When the reaction Ni(cyclo[CCHCHCHCH])(Cp)* → Ni(Cp)* + cyclo[CCHCHCHCH]* on Al-terminated Ni2Al3(10-11) is calculated with r²SCAN+rVV10//rev-vdW-DF2 (remark: the same calculation in rev-vdW-DF2 missed its lab check; the barrier may be too low, as DFT didn't follow the whole path), the energy barrier for the surface reaction from the adsorbed initial state is 0.41 eV.
When a surface As atom (bonded to 3 Ga, and to Zr of the adsorbate; 0.2 Å below the adsorbate-free surface's top heavy atom) beside intact adsorbed Zr(NMe2)4 on clean (110) surface of GaAs (coverage 0.74 per nm²) is calculated with PBEsol ΔSCF on r²SCAN+rVV10 geometries (remark: its lab check passed, but had no case like this), the E_B(As 3d5/2) − E_B(substrate As 3d5/2) is -0.37 eV.
When the Ca–Al complex (Ca_Ga–Al_Ga) in wurtzite GaN [#186] (charge +1, spin 1, about C1 symmetry, nucleus: N with 3 Ga at 1.96 to 1.98 Å and 1 Ca at 2.27 Å, with the most spin) is calculated with r²SCAN on HSE06 geometries (remark: in a test radical the isotropic part was over 25% off the all-electron value), the ¹⁴N isotropic hyperfine coupling constant is 19.2 MHz and the dipolar hyperfine coupling T of ¹⁴N (A∥ = A_iso + 2T) is 14.0 MHz.
We ran r²SCAN ΔSCF on r²SCAN+rVV10 geometries on an O atom (in C5H7O2; bonded to 2 C) of reacted acetylacetone (enol) (split into C5H7O2 (on C) and H (on C)) on bare diamond(100), with symmetric dimers (2×1) (coverage 0.99 per nm²) (remark: not checked against measurements; other products may be lower) and found that its ΔBE(O 1s) relative to gas-phase acacH (O bonded to C) is 0.18 eV, its initial-state part of the O 1s shift (relative to O bonded to C in gaseous Hacac) is 1.46 eV and its O 1s final-state (relaxation) shift relative to O bonded to C in gas-phase acacH is -1.28 eV.
When the reaction GaCl2* → GaCl* + Cl* (decomposition of an adsorbed fragment; the group's Cl moves to a surface Al atom that is three or more bonds from its site, and its Ga atom bonds to a surface N atom that is two bonds from its site) at two bonded surface atoms (Al-H and N-GaCl2) on otherwise bare AlN(10-10) surface (1.23 nm² cell) is calculated with HSE06-D3(BJ)//r²SCAN+rVV10 (remark: r2SCAN+rVV10 missed its lab check on barriers; the surface rearranged as it relaxed), the activation energy measured from the first image of the path is 0.18 eV and the backward energy barrier is 0.01 eV.
We ran DFT-PBEsol on Al-site S at the [1-10] symmetric tilt Σ3 (111) grain boundary in CsCl-type IrAl (one solute atom per 0.62 nm²) (remark: not checked against measurements) and found that its minimum segregation energy over all sites, relative to a substitutional site in bulk IrAl (negative if bound) is -1.45 eV.
We ran r²SCAN+rVV10 on a C atom (in C2H6N; bonded to 3 H and N; one of 2 alike) of the adsorbed product of the step Zr(NMe2)4 → Zr(NMe2)3* + NMe2* on clean (10-10) surface of wurtzite ZnO (coverage 0.75 per nm²) (remark: the product may have lower forms) and found that its minimum bond distance r_min(C–H) is 1.09 Å, its max. C-H bond distance is 1.10 Å, its internuclear distance of the carbon-nitrogen bond is 1.47 Å and its height z (z = 0 at the top heavy atom of the adsorbate-free surface) is 2.3 Å.
When wurtzite-structure ZnO with 4.17% cation-site occupancy by germanium and 4.17% charge-compensating metal-site vacancies (stress-free, one quasi-random Zn44Ge2O48 cell, lowest unconstrained path found for polarization reversal in 48 formula units) is calculated with HSE06 on r²SCAN+rVV10 geometries (remark: not checked against measurements), the barrier height for polarization switching is 30.2 meV per formula unit.
When the reaction SiF4(g) → SiF3* + F* (dissociative adsorption; SiF3 goes to the Ge rest atom and F to the Ge adatom) at an adatom and the nearest rest atom (bare Ge and bare Ge) on clean Ge(111)-(2×2) adatom reconstruction (1.66 nm² cell) is calculated with r²SCAN+rVV10 (remark: not checked against measurements), the binding energy before reaction (negative if bound) is -0.25 eV and the reaction energy with the separated reactants as the zero of energy, to the product is -0.05 eV.
When the band of the antisymmetric Hf-O stretch of OH bonded to Hf (mixed with the bend of OH bonded to Hf; one mode per cell) at the reacting site before the step O-Hf(C5H5)(OH)2* + H2O → O-Hf(OH)3* + CpH (earlier: HfCp(NMe2)3 binds at O-H and loses NMe2 as HNMe2, then H2O replaces the grafted group's NMe2 with OH, releasing HNMe2 (twice)) on SiO2(101) (α-cristobalite, 4.9 single silanols/nm²) (1.6 nm² cell) is calculated with r²SCAN+rVV10, the average interatomic distance in the bonds that stretch is 1.972 Å, the bond-parallel Cartesian force constant k_∥ between the two bonded atoms is 18.6 eV/Å² and the weight of the assigned motion in the band is 52 %.
When an O atom (bonded to 2 In and 1 Zn; 3.66 Å from the defect) at an O vacancy with one H 3.9 Å away (charge +1; as H on metal; the missing O was bonded to 1 In and 3 Zn; the metals nearest to the vacant site are Zn at 2.0 Å, Zn at 2.1 Å, Zn at 2.4 Å, In at 2.5 Å and In at 3.0 Å) in amorphous In-Ga-Zn oxide (In:Ga:Zn = 3:1:1) is calculated with HSE06 on r²SCAN geometries (remark: such values missed their lab check; a learned potential made the glass), the C_Q(¹⁷O) is 4.94 MHz.
When Ni3Si [#221] (L12 structure, in tension along [100], other stresses relaxed) is calculated with DFT-r2SCAN (remark: run without spin, though a magnetic state lies lower at the highest stress; past the first instability in r2SCAN), the lateral strain normal to both the tensile axis and [010] at 5% elongation is -1.5 %, the lateral strain normal to both the tensile axis and [010] at 7.5% elongation is -2.0 %, the lateral strain normal to both the tensile axis and [010] at 10% elongation is -2.5 %, the lateral strain normal to both the tensile axis and [010] at 12.5% elongation is -2.9 %, the lateral strain normal to both the tensile axis and [010] at 15% elongation is -3.3 % and the lateral strain normal to both the tensile axis and [010] at 17.5% elongation is -3.7 %.
We ran LC-ωPBE-D3(BJ)/SMD//B3LYP-D4 with no outer waters on the aqueous conversion of [Cd(C2H5O7P2)(H2O)4]⁻ (octahedral, singlet, ligand bound by 2 phosphoryl O, protonated at alcohol O and phosphoryl O) to [Cd(C2H5O7P2)(H2O)5]⁻ (capped trigonal prismatic, singlet, ligand bound by 2 phosphoryl O, protonated at alcohol O and phosphoryl O) (balanced by liquid water; ligand, in any protonation state: 1-hydroxyethane-1,1-diphosphonate) (remark: not checked against measurements) and found that its standard Gibbs free energy change at 25 °C is 16.9 kJ mol⁻¹.
We ran DFT (LDA) on Zn/Sb-substituted TiO2 with the α-PbO2 crystal structure (2 Ti-site Zn and 4 Ti-site Sb per 12 f.u.) (lowest arrangement found, stress-free) (remark: the same calculation in r2SCAN+rVV10 missed its lab check; these methods wrongly put other TiO2 phases below rutile; the α-PbO2-type cell's phonons weren't tested) and found that its energy difference ΔE relative to the rutile structure is -3.2 meV per formula unit.
We ran PBEsol on r²SCAN geometries on diffusion of interstitial Ag in NbB2 [#191] (remark: not checked against measurements) and found that its activation energy for migration within the (001) plane is 3.87 eV, its upper bound on the 3D migration barrier is 3.89 eV, its transition-state solution energy of Ag, highest saddle, vs. elemental bulk Ag is 13.30 eV, its true interstitial energy above the ground-state configuration on a host lattice site is 3.78 eV and its activation energy for migration as a true interstitial, with no stop on a host atom's site is 0.11 eV.
We ran HSE06 on r²SCAN geometries on a Ga atom (bonded to 5 O; 2.75 Å from the defect) at interstitial H (charge +1; as a hydroxyl; nearest metals Ga at 2.3 Å, Ga at 2.6 Å, Ga at 2.7 Å, Ga at 2.7 Å and Ga at 2.9 Å) in Ga2O3 with an amorphous structure (remark: such values missed their lab check; a learned potential made the glass) and found that its ⁷¹Ga C_Q is 19.0 MHz.
When S transport along the (10-13)/[1-210] symmetric tilt grain boundary in hexagonal close-packed Ru is calculated with DFT-r2SCAN (remark: this method missed its lab check), the activation energy for migration of the S–vacancy pair on Ru sites along [1-210] is 1.66 eV, the activation energy for migration of the S–vacancy pair on Ru sites along [30-3-2] is 3.31 eV, the diffusion barrier of the S interstitial or interstitialcy along [1-210] is 1.98 eV and the diffusion barrier of the S interstitial or interstitialcy along [30-3-2] is 3.41 eV.
When GeTe [#160] (polar rhombohedral structure, in tension along [10-1-1], other stresses relaxed) is calculated with DFT-r2SCAN, the relative change in volume ΔV/V_0 under 7.5% tensile strain is 6.1 %, the relative change in volume ΔV/V_0 under 8.8% tensile strain is 7.0 %, the relative change in volume ΔV/V_0 under 10% tensile strain is 8.0 % and the relative change in volume ΔV/V_0 under 12.5% tensile strain is 9.8 %.
When the surface reaction Ir(CH2CHCHCH2)* + O* = Ir* + CH2CHCH(CH2)O* on the (100) facet of Ir is calculated with rev-vdW-DF2 (remark: the saddle is only one stage's, and another may be higher; DFT didn't follow the whole path), the transition-state Ir–C bond length for the bond being broken is 2.60 Å, the TS C···O distance (bond formation) is 1.41 Å, the magnitude of the imaginary frequency at the transition state in the rigid-slab approximation is 52 cm-1, the net Bader charge of the adsorbate at the transition state is -0.59 e and the zero-point energy correction to the forward activation energy is 0.01 eV.
When the short-circuited Ir/o-Hf0.5Zr0.5O2/Ir heterostructure (polar Pca2_1 phase, all layers (111)-oriented) (6 cation planes thick, ordered alloy, fcc Ir strained to fit the film, abrupt single-domain model, polarization counted from cubic fluorite, with 1/2 F added for each outermost cation at its top interface, polarized away from the top interface, planes counted from the interface that the polarization points away from) is calculated with r²SCAN+rVV10 (remark: not checked against measurements), the N(E_F) in cation plane 1 is 0.027 per eV per cation, the N(E_F) in cation plane 2 is 0.0013 per eV per cation, the N(E_F) in cation plane 3 is 8.1e-05 per eV per cation, the N(E_F) in cation plane 4 is 0.00019 per eV per cation, the N(E_F) in cation plane 5 is 0.0041 per eV per cation and the N(E_F) in cation plane 6 is 0.072 per eV per cation.
We ran r²SCAN+rVV10 on zinc blende Al0.75Sc0.25N with Ca on 8.33% of the cation sites and Hf on 8.33% of the cation sites (stress-free, one quasi-random Al28Sc12Hf4Ca4N48 cell) and found that its average effective coordination number of Al is 4.0, its d_mean(Al), bond length is 1.920 Å, its average effective coordination number of Sc is 3.9, its d_mean(Sc), bond length is 2.070 Å, its average effective coordination number of Ca is 4.0 and its d_mean(Ca), bond length is 2.277 Å.
When rocksalt-structured GaN with 12.5% of its cation sites taken by Li and 12.5% by Ta (stress-free, one quasi-random Ga36Li6Ta6N48 cell) is calculated with DFT-PBEsol (remark: the same calculation in HSE06 missed its lab check), the calculated energy band gap (counting any defect levels) is 1.6 eV.
When a Cl atom (bonded to Mo, and to La of the surface) of intact adsorbed MoO2Cl2 on hexagonal La2O3 with a bare (0001) surface (coverage 0.83 per nm²) is calculated with PBEsol ΔSCF on r²SCAN+rVV10 geometries (remark: its lab check passed, but had no case like this; a little less sure, as it converged slowly), the Cl 2p3/2 binding energy (referenced to the vacuum level of the adsorbate-free surface, calibrated to one measured line) is 203.22 eV.
We ran HSE06 (partly with r²SCAN force constants) + T-matrix and Boltzmann transport on a substitutional Si impurity at the Zn site in GaInZnO4 [#160] (ordered model, charge +2, no free-carrier scattering, 1e20 defects/cm³) (remark: the same calculation in r2SCAN missed its lab check on dopants that give free carriers; the real, disordered material conducts heat much less well) and found that its mean inverse phonon lifetime at 1.5 THz from the defect mass difference alone is 0.15 ns⁻¹.